Calculated properties

reaction Al(N(CH3)2)(Me-amd)* → Al(N(CH3)2)* + Me-amd* on Al-terminated Ni2Al3(10-11), Me-amd: N,N'-dimethylacetamidinate
functional: rev-vdW-DF2
remark: this method missed its lab check
activation barrier from the adsorbed reactant: 0.74 eV

H2 adsorbed on Al/Ir-terminated IrAl(110) precovered with 4.9 I per nm², 1.02 nm² cell
functional: RPBE//rev-vdW-DF2
remark: the same calculation in rev-vdW-DF2 missed its lab check on clean surfaces; it may split as it lands
adsorption energy (negative if bound): 0.04 eV
change in adsorption energy from the clean surface (positive if weaker): 0.04 eV

Ta (Im-3m), free-standing 2.04 nm diameter [100] nanowire, 60 atoms per repeat, 300 K, current along the wire
functional: PBEsol on rescaled r²SCAN geometries
remark: not checked against measurements
ballistic conductance: 53.0 G₀
ballistic conductance per cross-sectional area: 1.27 ×10¹⁵ S/m²
ratio to the bulk's ballistic conductance per area: 0.687
ratio to the bulk's conductivity (at the same constant relaxation time): 0.507

clean GaN(10-10) surface, ordered monolayer of the thiol C11H25NS (R-SH → RS* + H*, R = 11-aminoundecyl, H* on a surface anion), 2-molecule cell, 2.43 molecules/nm²
functional: optB88-vdW on rev-vdW-DF2 geometries
remark: this kind of calculation missed its lab check; such changes were mostly too negative
change in work function on coating (the step in the vacuum level, with no band bending): -0.67 eV

amorphous In-Zn oxide (In:Zn = 1:1), O atom (bonded to 2 In and 2 Zn; 3.86 Å from the defect) at interstitial H (charge +1; as a hydroxyl; nearest metals Zn at 2.3 Å, Zn at 2.3 Å, Zn at 2.6 Å, In at 2.6 Å and In at 2.8 Å)
functional: r²SCAN
remark: not checked against measurements; a learned potential made the glass; without the cell's charged background, about 0.2 eV higher per unit of positive charge; with the core hole its sign may differ
initial-state O 1s binding-energy shift (relative to its element's mean in the defect-free film): 0.25 eV
initial-state O 1s binding-energy shift (relative to the same atom without the defect): 0.13 eV

ScF3(100) at its sixfold site, reaction Sc* + 3 F* + 2 HCOOH(g) → Sc vacancy + ScF(HCOO)2(g) + 2 HF(g) at a top Sc atom (originally bonded to 6 F), 1.62 nm² cell
functional: r²SCAN+rVV10
remark: this method missed its lab check on which materials etch; includes a rearrangement of the surface; the vacancy's form may be peculiar to r2SCAN+rVV10
overall reaction energy per atom removed: 4.10 eV

glassy Ga2O3, reaction Ga-O + H2 → Ga-H + H-O of one molecule with one Ga-O bond, one bond chosen as representative, 1.92 Å long, coordination 5 O at the attacked Ga and 3 Ga at the leaving O, angles to the bond at that O 113° and 115°
functional: PBE0-D3(BJ) on r²SCAN+rVV10 geometries
remark: not checked against measurements; a learned potential made the glass; the search is unsure in glasses with a metal
energy of the molecule beside the bond before it reacts (relative to the free gas and the empty glass): 0.60 eV

Hf adatom at a close-packed Cu(100) step
functional: r²SCAN+rVV10
remark: this method missed its lab check on metal adatoms; the adatom is metastable, as it's lower once it enters or rearranges the surface
adsorption energy at the step's foot, from the free atom (negative if bound): -5.648 eV

ferroelectric orthorhombic hafnium(IV) oxide, C_O–Ti_Hf center, charge -1, spin 1/2, on the O site with 3 Hf at a mean 2.10 Å, about C1 symmetry, nucleus: O with 4 Hf at 2.13 to 2.25 Å, 2.86 Å from the atom with the most spin
functional: r²SCAN on HSE06 geometries
remark: this charge is never the stable one; the electron may be partly the host's own; in a test radical the isotropic part was over 25% off the all-electron value
isotropic ¹⁷O hyperfine coupling a: -10.8 MHz
axial ¹⁷O hyperfine coupling b (A∥ = a + 2b): -3.42 MHz

monoclinic ZrO2 (P21/c), interstitial C, net spin 1 μB at charge +1 and 0 μB at charge 0
functional: r²SCAN
remark: one charge is never the lowest (negative U); such barriers missed their lab check, and real ones can be far lower
classical capture barrier from the configuration-coordinate curves (electron capture at charge +1): 0.00 eV
Marcus capture barrier (electron capture at charge +1): 0.00 eV

amorphous SiO2 surface carrying 4.1 × 10¹⁴ OH/cm², band of the bend of OH bonded to Si (mixed with the bend of OH bonded to Ru and Si; Si-O stretch of OH bonded to Si; the higher in wavenumber of 2 such; one mode per cell) at the reacting site before the step O-H* + O-Ru(C5H5)* → (O)2Ru* + CpH (earlier: RuCp2 binds at O-H and loses Cp as CpH), supercell cross-section 1.5 nm²
functional: r²SCAN+rVV10
remark: one small patch, and a learned potential made the glass
share of the named motion in the band: 44 %

SiMe3(NHSiMe3) adsorbed on fluorinated rutile TiO2(110), with 5.2 terminal F and 5.2 bridging F per nm², coverage 0.87 per nm², reacted: Si2C6H19NF (with F from the surface, unbound), 1 Si-C bond opened and 1 C-N bond formed
functional: RPBE-D3//r²SCAN+rVV10
remark: not checked against measurements; electrons probably enter the slab's conduction band, so it's sensitive to the cell and method; depends on the slab's thickness; the surface is metastable, as it has a lower form; other products may be lower
reactive adsorption energy from the gas (negative if exothermic): -2.26 eV

shorted MIM structure with cobalt-terminated CoAl(001) plates and a (001)-oriented P4mm PbZr0.5Ti0.5O3 insulator, 17 cation planes thick, ending in (Zr,Ti)O2, ordered alloy, CsCl-type CoAl strained to fit the film, abrupt single-domain model
functional: HSE06 band edges on the r²SCAN+rVV10 line-up
remark: this method missed its lab check; sensitive to spin; a band edge is near the Fermi level in r2SCAN+rVV10, so carriers may spill into the film
electron barrier (interface that the polarization points away from): 1.71 eV
electron barrier (interface that the polarization points toward): 0.40 eV
hole barrier (interface that the polarization points away from): 1.84 eV
hole barrier (interface that the polarization points toward): 3.15 eV

aluminium (Al) (Fm-3m), Hf diffusion via vacancies, Al-site substitutional–vacancy pair, vacancy also on the Al site
functional: r²SCAN
remark: this method missed its lab check on differences between solutes
activation energy of diffusion with equilibrium vacancies: 2.16 eV
activation energy of diffusion at a fixed vacancy concentration: 1.43 eV

gaseous Ni(CO)2(NCMe), name: (acetonitrile)dicarbonylnickel
functional: binary-encounter-Bethe (BEB) theory on Hartree-Fock orbitals with an ωB97M-V threshold
remark: not checked against measurements; its ionization threshold is unsure
peak total electron-impact ionization cross section: 13.8 Å²
electron energy at the peak of the ionization cross section: 102 eV

amorphous In-Zn oxide (In:Zn = 5:1), In atom (bonded to 6 O; 3.85 Å from the defect) at an O vacancy holding two H (charge 0; as two H on metals; the missing O was bonded to 3 In; nearest metals In at 2.0 Å, In at 2.3 Å, In at 2.5 Å, Zn at 2.9 Å and In at 3.4 Å)
functional: HSE06 on r²SCAN geometries
remark: such values missed their lab check, which had only other elements; a learned potential made the glass; the sign means little, as η is near 1
quadrupole coupling C_Q of ¹¹⁵In: 197 MHz